[HSE06 on r2SCAN geometries] amorphous In-Zn mixed oxide with a molar In-to-Zn ratio of 1:2, O atom (bonded to 4 Zn; 2.91 Å from the defect) at interstitial H (charge +1; as a hydroxyl; nearest metals Zn at 2.5 Å, Zn at 2.6 Å, Zn at 2.6 Å, Zn at 2.7 Å and Zn at 2.9 Å) (remark: such values missed their lab check; a learned potential made the glass): ¹⁷O QCC (C_Q) = -3.76 MHz
[r²SCAN] amorphous phase of In-Ga-Zn-O with 3:2:1 cation stoichiometry, O atom (bonded to 2 In and 1 Ga; 3.59 Å from the defect) at an O vacancy holding one H (charge -1; as H on metal; the missing O was bonded to 2 In and 2 Ga; nearest metals Ga at 1.6 Å, In at 2.1 Å, Ga at 2.2 Å, In at 2.8 Å and Zn at 3.4 Å) (remark: such values missed their lab check; a learned potential made the glass; it may ionize in a larger cell; metals trap two of the electrons, and in HSE06 such forms are almost never as stable as charge +1): ¹⁷O QCC (C_Q) = 4.87 MHz, ηQ = 0.63
[HSE06 on r2SCAN geometries] amorphous In-Zn oxide (In:Zn = 2:1), O atom (bonded to 1 In and 2 Zn; to 2 In and 2 Zn without the defect; 2.96 Å from the defect) at an O vacancy holding two H (charge 0; as two H on metals; the missing O was bonded to 4 In; nearest metals In at 2.1 Å, In at 2.3 Å, In at 2.4 Å, In at 2.8 Å and Zn at 3.7 Å) (remark: such values missed their lab check; a learned potential made the glass; the sign means little, as η is near 1): ¹⁷O QCC (C_Q) = 2.85 MHz
[HSE06 on r2SCAN geometries] amorphous In-Zn mixed oxide with a molar In-to-Zn ratio of 1:5, O atom (bonded to 1 In and 3 Zn; 2.73 Å from the defect) (the lower in coupling of 2 such) at interstitial H (charge -1; as H on metal; nearest metals Zn at 1.6 Å, Zn at 1.9 Å, Zn at 2.1 Å, Zn at 3.0 Å and Zn at 3.1 Å) (remark: such values missed their lab check; a learned potential made the glass; usually not the lowest form at this charge): ¹⁷O QCC (C_Q) = 2.17 MHz
[LAK on r2SCAN geometries] amorphous phase of In-Ga-Zn-O with 1:4:1 cation stoichiometry, O atom (bonded to 2 Ga and 1 Zn; 3.00 Å from the defect) (the lower in coupling of 2 such) at an O vacancy holding one H (charge +1; as H on metal; the missing O was bonded to 1 In, 2 Ga and 1 Zn; nearest metals Ga at 1.8 Å, In at 2.3 Å, Ga at 2.8 Å, Zn at 2.9 Å and Zn at 3.2 Å) (remark: such values missed their lab check; a learned potential made the glass): ¹⁷O QCC (C_Q) = 4.59 MHz
[HSE06 on r2SCAN geometries] amorphous In-Ga mixed oxide with a molar In-to-Ga ratio of 1:2, O atom (bonded to 1 In and 2 Ga; to 3 Ga without the defect; 1.89 Å from the defect) at an O vacancy (charge +2; the missing O was bonded to 2 In and 1 Ga; nearest metals In at 1.6 Å, Ga at 2.6 Å, In at 2.6 Å, Ga at 3.1 Å and Ga at 3.6 Å) (remark: such values missed their lab check; a learned potential made the glass; includes a lasting rearrangement of the glass): ¹⁷O QCC (C_Q) = 7.33 MHz
[LAK on r2SCAN geometries] amorphous phase of In-Ga-Zn-O with 4:1:1 cation stoichiometry, O atom (bonded to 3 In; 2.63 Å from the defect) at interstitial H (charge -1; as H on metal; nearest metals In at 1.9 Å, In at 2.0 Å, In at 2.7 Å, In at 2.9 Å and In at 3.5 Å) (remark: such values missed their lab check; a learned potential made the glass; usually not the lowest form at this charge): ¹⁷O QCC (C_Q) = 3.52 MHz
[LAK on r2SCAN geometries] amorphous phase of In-Ga-Zn-O with 1:3:2 cation stoichiometry, O atom (bonded to 2 In and 1 Ga; 2.61 Å from the defect) at an O vacancy (charge +2; the missing O was bonded to 2 Ga and 1 Zn; nearest metals Ga at 2.0 Å, Zn at 2.2 Å, Ga at 2.2 Å, Ga at 2.9 Å and Ga at 2.9 Å) (remark: such values missed their lab check; a learned potential made the glass): ¹⁷O QCC (C_Q) = 4.64 MHz
[r²SCAN] amorphous phase of In-Ga-Zn-O with 2:3:1 cation stoichiometry, O atom (bonded to 2 In and 1 Ga; 3.74 Å from the defect) at an O vacancy (charge 0; the missing O was bonded to 1 In and 2 Ga; nearest metals Ga at 1.6 Å, In at 1.7 Å, Ga at 2.8 Å, Ga at 3.2 Å and Ga at 3.6 Å) (remark: such values missed their lab check; a learned potential made the glass; includes a lasting rearrangement of the glass): ¹⁷O QCC (C_Q) = 5.34 MHz, ηQ = 0.29
[HSE06 on r2SCAN geometries] amorphous Ga-Zn mixed oxide with a molar Ga-to-Zn ratio of 5:1, O atom (bonded to 3 Ga; 2.82 Å from the defect) at interstitial H (charge -1; as a hydroxyl; nearest metals Ga at 2.3 Å, Ga at 2.5 Å, Ga at 2.6 Å, Zn at 2.7 Å and Ga at 2.9 Å) (remark: such values missed their lab check; a learned potential made the glass; metals trap two of the electrons): ¹⁷O QCC (C_Q) = 4.78 MHz
[LAK on r2SCAN geometries] amorphous In-Ga-Zn oxide (In:Ga:Zn = 2:1:3), O atom (bonded to 4 In; 3.83 Å from the defect) at an O vacancy holding two H (charge +2; as one H on metal and a hydroxyl; the missing O was bonded to 3 In and 1 Zn; nearest metals In at 2.0 Å, Zn at 2.3 Å, In at 2.4 Å, In at 2.8 Å and Zn at 2.8 Å) (remark: such values missed their lab check; a learned potential made the glass): ¹⁷O QCC (C_Q) = -2.40 MHz
[HSE06 on r2SCAN geometries] amorphous phase of In-Ga-Zn-O with 1:3:6 cation stoichiometry, O atom (bonded to 1 In, 1 Ga and 1 Zn; 2.95 Å from the defect) at an O vacancy holding two H (charge 0; as two H on metals; the missing O was bonded to 3 In and 1 Zn; nearest metals Zn at 2.3 Å, In at 2.3 Å, In at 2.4 Å, In at 2.5 Å and In at 3.0 Å) (remark: such values missed their lab check; a learned potential made the glass): ¹⁷O QCC (C_Q) = 5.03 MHz
[HSE06 on r2SCAN geometries] amorphous phase of In-Ga-Zn-O with 1:2:1 cation stoichiometry, O atom (bonded to 2 Ga and 2 Zn; 2.64 Å from the defect) at an O vacancy (charge +2; the missing O was bonded to 2 Ga and 1 Zn; nearest metals Ga at 1.9 Å, Zn at 2.3 Å, Ga at 2.6 Å, Zn at 3.2 Å and Zn at 3.2 Å) (remark: such values missed their lab check; a learned potential made the glass): ¹⁷O QCC (C_Q) = 2.55 MHz
[LAK on r2SCAN geometries] amorphous Ga-Zn mixed oxide with a molar Ga-to-Zn ratio of 2:1, O atom (bonded to 1 Ga and 2 Zn at 1.82 to 1.94 Å), non-defective cell, melt-quench realization 5 (remark: such values missed their lab check; a learned potential made the glass): ¹⁷O QCC (C_Q) = 3.54 MHz
[HSE06 on r2SCAN geometries] low-density amorphous InGaZnO₄ (5.24 g/cm³), O atom (bonded to 2 In and 1 Ga; 3.05 Å from the defect) at an O vacancy with one H 2.3 Å away (charge +1; as H on metal; the missing O was bonded to 1 In, 1 Ga and 1 Zn; the metals nearest to the vacant site are In at 2.1 Å, Zn at 2.4 Å, Ga at 3.3 Å, In at 3.5 Å and Zn at 3.7 Å) (remark: such values missed their lab check; a learned potential made the glass; includes a lasting rearrangement of the glass): ¹⁷O QCC (C_Q) = 5.57 MHz
[r²SCAN] amorphous Ga-Zn oxide (Ga:Zn = 1:2), O atom (neighbours Zn at 1.92 Å (which has 4 O), Zn at 1.93 Å (4 O), Zn at 2.02 Å (3 O), Zn at 2.06 Å (5 O); 3.53 Å from the defect) at an O vacancy (charge 0; the missing O was bonded to 1 Ga and 3 Zn; nearest metals Zn at 1.7 Å, Zn at 1.8 Å, Zn at 1.9 Å, Ga at 3.0 Å and Zn at 3.2 Å) (remark: such values missed their lab check; a learned potential made the glass; includes a lasting rearrangement of the glass): ¹⁷O QCC (C_Q) = -1.77 MHz, ηQ = 0.66
[HSE06 on r2SCAN geometries] amorphous phase of In-Ga-Zn-O with 10:1:1 cation stoichiometry, O atom (bonded to 4 In; 3.21 Å from the defect) at an O vacancy holding one H (charge +1; as H on metal; the missing O was bonded to 2 In and 1 Ga; nearest metals Ga at 2.0 Å, In at 2.3 Å, In at 2.7 Å, Zn at 3.7 Å and Ga at 3.8 Å) (remark: such values missed their lab check; a learned potential made the glass): ¹⁷O QCC (C_Q) = 2.67 MHz
[r2SCAN with semicore states] amorphous In2O3, O atom (bonded to 3 In at 2.07 to 2.11 Å), defect-free, quenched sample 5 (remark: such values missed their lab check; a learned potential made the glass): ¹⁷O QCC (C_Q) = 6.03 MHz
[r2SCAN with semicore states] amorphous In-Ga-Zn oxide (In:Ga:Zn = 5:1:3), O atom (bonded to 3 In and 1 Zn at 1.94 to 2.57 Å), defect-free, quenched sample 5 (remark: such values missed their lab check; a learned potential made the glass; the sign means little, as η is near 1): ¹⁷O QCC (C_Q) = -2.04 MHz
[LAK on r2SCAN geometries] amorphous In-Ga mixed oxide with a molar In-to-Ga ratio of 2:1, O atom (bonded to 3 In and 1 Ga at 1.95 to 2.22 Å), non-defective cell, melt-quench realization 7 (remark: such values missed their lab check; a learned potential made the glass): ¹⁷O QCC (C_Q) = -1.81 MHz
[LAK on r2SCAN geometries] amorphous In-Ga mixed oxide with a molar In-to-Ga ratio of 1:5, O atom (bonded to 3 Ga; 3.15 Å from the defect) at an O vacancy (charge +2; the missing O was bonded to 1 In and 2 Ga; nearest metals In at 2.3 Å, Ga at 2.5 Å, Ga at 2.9 Å, Ga at 3.1 Å and Ga at 3.3 Å) (remark: such values missed their lab check; a learned potential made the glass; includes a lasting rearrangement of the glass): ¹⁷O QCC (C_Q) = 5.61 MHz
[r²SCAN] amorphous In-Zn mixed oxide with a molar In-to-Zn ratio of 1:1, O atom (bonded to 2 In and 2 Zn; 3.24 Å from the defect) at an O vacancy (charge 0; the missing O was bonded to 2 In and 2 Zn; nearest metals In at 1.4 Å, Zn at 1.7 Å, In at 2.6 Å, Zn at 2.7 Å and Zn at 3.0 Å) (remark: such values missed their lab check; a learned potential made the glass; it may ionize in a larger cell): ¹⁷O QCC (C_Q) = 2.61 MHz, ηQ = 0.66
[LAK on r2SCAN geometries] amorphous In-Ga mixed oxide with a molar In-to-Ga ratio of 1:1, O atom (bonded to 2 In and 1 Ga at 1.90 to 2.05 Å), non-defective cell, melt-quench realization 7 (remark: such values missed their lab check; a learned potential made the glass): ¹⁷O QCC (C_Q) = 1.80 MHz
[LAK on r2SCAN geometries] amorphous Ga-Zn mixed oxide with a molar Ga-to-Zn ratio of 1:1, O atom (bonded to 2 Ga and 1 Zn; to 2 Ga and 2 Zn without the defect; 3.06 Å from the defect) at an O vacancy holding one H (charge +1; as H on metal; the missing O was bonded to 2 Ga and 1 Zn; nearest metals Ga at 1.6 Å, Ga at 2.0 Å, Zn at 2.5 Å, Zn at 3.1 Å and Zn at 3.3 Å) (remark: such values missed their lab check; a learned potential made the glass): ¹⁷O QCC (C_Q) = 4.90 MHz